Computed values

At the vdW-DF-C09 level, monoclinic BaAg2SnS2Se2 (C2) shows a direction-averaged hole mass mh (harmonic mean) of 0.415 m_0.
At the PET-OMat-S+D3(BJ) (machine-learned potential) level, a neutral potassium vacancy (14-fold site) in tetragonal K2Li2SSe (P4mm) (24-atom cell, from the pure elements) shows a formation energy of 2.59 eV.
At the r²SCAN level, the (110) surface of Ca3Mg4Sc (P4/mmm) (10.7 Å film) shows a WF of 3.26 eV.
At the r²SCAN level, the tetragonal TiFe2Al5(100) surface (I4/mmm) (9.8 Å film) shows a DOS within ~0.2 eV of EF of 0.435 states/eV per atom, a degree of spin polarisation around EF of -24.04 % and a largest single-site spin moment (m_max) of 2.672 μB.
According to mBEEF, Cl substituting for S (site 2 of 2) in Y4GaAsS2 (P2/m) (1 in 8) has a DOS within ~0.4 eV of EF of 0.273 states/eV per atom.
According to r²SCAN, a silver atom occupying a platinum lattice site (next to 12 Pt) in tetragonal MoPt4 (I4/mmm) (5% Ag) has an a of 2.756 Å, a length of lattice vector c of 20.15 Å, an average distance from the dopant site to its 12 nearest neighbors of 2.829 Å and a ΔV/V (per-atom volumes) of 0.419 %.
At the HSE level, a (100)-oriented film of Ag4In5 (about 10 Å thick) (remark: doubtful) shows a WF of 4.13 eV.
At the GGA-PBEsol level, rhombohedral Cd4Se3Te (R3m) shows a calculated HOMO-LUMO gap of 0.018 eV.